DFT results

At the r2SCAN+U level, KFeMo2O8 (potassium iron molybdenum oxide) (C2/c, No. 15) shows an E_hull of 0.0 meV per atom and a theoretical density of 3.47 g/cc. Experimentally, KFeMo2O8 (P-3c1) has a density of 3.48 g/cm³ (X-ray density).

According to r2SCAN, Y7Co6Sn23 (P-3m1) (remark: metallic, and in good metals electrons carry most of the heat) has a Pugh's ratio B/G of 1.56, a longitudinal sound velocity of 4.47 km s⁻¹, a transverse elastic wave velocity vt of 2.63 km s⁻¹, a vm of 2.92 km s⁻¹, a T_Debye of 309 K and a κL,min of 0.69 W m-1 K-1.

According to r2SCAN, NiSi4P4 (P1, No. 1) has a reflectivity (450 nm) of 44 %, a reflectivity (550 nm) of 44 %, a reflectivity (633 nm) of 42 % and a reflectivity (650 nm) of 42 %.

At the r2SCAN level, Ru3Ir5 intermetallic (Cmmm, No. 65) shows an average Bader volume of Ru of 12.7 Å³ and an average Bader volume of Ir of 14.7 Å³.

According to r2SCAN, V12MoAu3 intermetallic (Pmmm, No. 47) has a maximum ρλ over the transport axes of 27.5 ×10⁻¹⁶ Ω m².

According to r2SCAN, Ca3MgAg intermetallic (P21/m, No. 11) has a mean atomic volume of 33 Å3/atom.

According to r2SCAN shifted to the HSE06 gap, ordered Hf0.5Zr0.5RhSb (R3m, No. 160) has a n⊥c (λ = 589 nm) of 4.46 and a refractive index nc at 589 nm of 4.47.

According to r2SCAN+rVV10, SrSn4Te6 (P1) has an E(VB) − E(VB−1) of 0.61 eV.

At the r2SCAN+U level, MnRhPuO6 (manganese rhodium plutonium oxide) (C2/c, No. 15) shows a NN Mn–O separation of 1.92 Å, a NN Rh–O separation of 2.00 Å and a NN Pu–O separation of 2.03 Å.

According to r2SCAN, Ni12Al4C (nickel aluminum carbide) (P4/mmm, No. 123) has a computed electronic band gap of 0.0 eV.

At the r2SCAN+rVV10 level, RbMgZnCl5 (C2/c) shows a hole effective mass at 19° from the c* axis of 2.4 mₑ, a hole effective mass along b of 7.3 mₑ and a m* of holes at 19° from the a-axis of 9.5 mₑ.

According to HSE06, Li(NH3)BH4 (Pnma) has a computed lowest direct bandgap of 7.38 eV and a computed Eg (with SOC) of 7.38 eV.

According to r2SCAN, Ga3Sn intermetallic (Cmcm, No. 63) has an unscreened free-carrier plasma energy ħω_p of 10.05 eV, a lowest bare plasma energy over all polarisations of 9.31 eV, a lowest-energy plasmon of 13.59 eV, a −ε1/ε2 at 633 nm of 1.7, a solar absorptance of an opaque sample of 11 % and a light transmittance τv of a 10 nm layer of 10 %.

At the r2SCAN level, YAgAl2 intermetallic (R-3m, No. 166) shows an avg. Im ε_inter for λ from 800 to 2500 nm of 33.

At the r2SCAN+rVV10 shifted to the HSE06 gap level, MgInGaSe4 (magnesium indium gallium selenide) (I-4, No. 82) shows a static refractive index n(0) of 2.48, an optical dielectric constant of 6.15, a refractive index at a wavelength of 589 nm of 2.68, a Δn(λ → ∞) of 0.012, a birefringence at 589 nm of 0.017 and a direct absorption onset at α = 1 μm⁻¹ of 2.54 eV.

At the r2SCAN+rVV10 level, Sr4As2Se (Fd-3m, No. 227) shows an As quadrupolar coupling constant CQ (absolute value) of 49.5 MHz, a highest NQR transition frequency for As of 24.7 MHz and a principal component of the electric field gradient at the selenium site of 0.00 ×10²¹ V/m².

At the r2SCAN level, MoNiIr2 (Pmmn) shows a maximum ρλ over the transport axes of 18.6 ×10⁻¹⁶ Ω m².

According to r2SCAN, AgSn5As4 (I4/mmm) has an average Bader volume of Ag of 23.1 Å³, an average Bader volume of Sn of 22.6 Å³ and an average Bader volume of As of 25.6 Å³.

According to r2SCAN, Sc14ZrAl intermetallic (Amm2, No. 38) has a number of electrons outside the atoms per formula unit of 0.77.

At the r2SCAN level, SmCu2Si2 (samarium copper silicide) (I4/mmm, No. 139) shows a formation enthalpy of -0.6 eV/atom.

At the r2SCAN level, Rh3SnB (I4/mcm) shows a NN Rh–B separation of 2.08 Å and a NN Rh–Sn separation of 2.63 Å.

According to r2SCAN+rVV10, Tl3LaTm2Se6 (C2/m) has an electron DOS effective mass of 2.4 mₑ, an effective conduction band density of states (300 K) of 9.6e+19 per cm³, an E_CB2 − E_CB1 of 0.01 eV, an effective hole mass of 0.31 mₑ, a mh* (DOS) of 0.33 mₑ and an effective density of states for holes at T = 300 K of 4.8e+18 per cm³.

At the r2SCAN level, Pt5Zn2Si (platinum zinc silicide) (Pbam, No. 55) shows a 44 component of the elastic stiffness tensor in Voigt notation of 77.0 GPa, a 55 component of the elastic stiffness tensor in Voigt notation of 102 GPa and a 66 component of the elastic stiffness tensor in Voigt notation of 50.6 GPa.

According to r2SCAN+rVV10, (NH4)4HgBr6 (P4/mnc) has a NN N–H separation of 1.02 Å, a NN H–Br separation of 2.33 Å and a NN Hg–Br separation of 2.54 Å.

At the r2SCAN+SOC level, La2PdO4 (lanthanum palladium oxide) (Cmce, No. 64) shows a VB spin splitting of 0.00 meV, a valence-band spin-splitting constant of 0.00 eV Å, a conduction-band spin splitting of 0.00 meV and a CB spin-splitting coefficient α of 0.00 eV Å.

At the r2SCAN+U level, Bi2CoTiO6 (Pm) shows a largest local spin moment inside an integration sphere of 2.51 Bohr magnetons.

At the r2SCAN level, CaMnSe2 (calcium manganese selenide) (R-3m, No. 166) shows an electron DOS effective mass of 1.4 mₑ, an effective conduction band density of states (300 K) of 4.4e+19 per cm³, an E(next same-spin CB) − E(lowest CB) of 0.00 eV, an effective hole mass of 0.89 mₑ, a mh* (DOS) of 1.9 mₑ and an effective density of states for holes at T = 300 K of 6.5e+19 per cm³.

According to r2SCAN+rVV10, Sr2Eu2P2O (I4/mmm, No. 139) has a reflectivity (450 nm) of 29 %, a reflectivity (550 nm) of 25 %, a reflectivity (633 nm) of 22 % and a reflectivity (650 nm) of 22 %.

According to r2SCAN, Sc2Zn16Ga (R3m) (remark: metallic, and in good metals electrons carry most of the heat) has a Pugh's ratio B/G of 1.62, a longitudinal sound velocity of 5.02 km s⁻¹, a transverse elastic wave velocity vt of 2.92 km s⁻¹, a vm of 3.24 km s⁻¹, a T_Debye of 392 K and a κL,min of 0.99 W m-1 K-1.

According to r2SCAN, TiNb2Au intermetallic (P4/mmm, No. 123) has a N(EF) of 1.00 per eV per atom.

At the r2SCAN level, Li3CeBi2 intermetallic (P-3m1, No. 164) shows a centre of gravity of the occupied Bi 6p states with respect to the top of the valence band of -1.87 eV.

According to r2SCAN, Er3Pt4 (R-3) (remark: metallic, and in good metals electrons carry most of the heat) has a Pugh's ratio B/G of 3.82, a longitudinal sound velocity of 3.38 km s⁻¹, a transverse elastic wave velocity vt of 1.49 km s⁻¹, a vm of 1.68 km s⁻¹, a T_Debye of 185 K and a κL,min of 0.48 W m-1 K-1.